- tetragonal CuNi₂Si₆Tb in P4/nmm, No. 129: DFT (r2SCAN) (remark: 4f moments left out) magnetization M 0.00 μB/atom
- Na5Ca2Al(PO4)4 in Cc: hybrid DFT (HSE06) calculated energy gap 6.62 eV
- tetragonal Br₂SeZn₂ in I4̄m2, No. 119: HSE06+D3 average volume per atom 25.8 A^3/atom
- LiMgAg2 in Fm-3m: DFT (r2SCAN) E_form -0.18 eV per atom